compound	case	functional	remark	result
amorphous GaZnO_x (Ga/Zn = 1/2)	O atom (neighbours Zn at 1.88 Å (which has 2 O), Zn at 1.99 Å (4 O), Zn at 2.10 Å (5 O), Zn at 2.13 Å (4 O); 2.88 Å from the defect) at an O vacancy holding one H (charge 0; as H on metal; the missing O was bonded to 2 Ga and 1 Zn; nearest metals Zn at 1.6 Å, Ga at 1.9 Å, Ga at 2.1 Å, Zn at 3.1 Å and Zn at 3.5 Å)	DFT (r2SCAN)	a learned potential made the glass; this form is never the stable one in HSE06	net s spin on the atom (in its PAW sphere) 0.003 electrons; net p spin on the atom (in its PAW sphere) 0.057 electrons
Ti segregated to the coincidence interface between Cu(111) and Al-terminated wurtzite AlN(0001)	one solute atom per 0.72 nm², matched at 13:9 surface cells, rotated by 13.9°, AlN strained by -2.2% and -2.2%	DFT-PBEsol	the same calculation in r2SCAN missed its lab check; an idealized interface, with no sites tried inside the AlN; the conductor would break within itself first	Rice-Wang change in the work of separation per solute atom (negative if embrittling) (solute on the Cu fracture surface) 0.08 eV